Computed values

Compound; Symmetry; Method; Remark; E_mix (ref. KF and KBr, both Fm-3m) [meV per atom]
cubic K4Br3F; Pm-3m; GGA-PBEsol; doubtful: the cell and its end members may not have kept one structure; 98.54
cubic K4BrF3; Pm-3m; LDA; doubtful: the cell and its end members may not have kept one structure; 198.6